First-principles data

optB86b-vdW gives LaPdGa2Al4 (space group P4/mmm, tetragonal) a density of states within about 0.2 eV of the Fermi level of 0.245 states/eV per atom.
hybrid DFT (HSE06) predicts that La2SnSe4 (space group C2/m) has a computed band gap of 1.6 eV.
DFT-PBEsol gives Gd3Cu2AgO6 (space group C2/m) a volume of 16 Å³ per atom.
DFT-PBEsol predicts that CuAu-type NbIr (-1% strain applied along the [100] axis) has a lowest optical phonon at the zone centre (negative if imaginary) of 153.2 cm⁻¹.
hybrid DFT (HSE06) gives HgZnSSe (space group P63mc) an energy of formation of -0.6 eV per atom.
vdW-DF-cx predicts that Sr2TeI2 (space group P-3m1, trigonal) (under biaxial strain of +1% in the (0001) plane) has a lowest optical phonon at the zone centre (negative if imaginary) of 48.05 cm⁻¹.
BEEF-vdW gives TaRh2Al (space group Fm-3m, cubic) an energy of formation of -0.7 eV per atom.
DFT-PBEsol gives CsLi2CeCl6 (space group R-3, rhombohedral) a lowest optical phonon at the zone centre (negative if imaginary) of 36.68 cm⁻¹.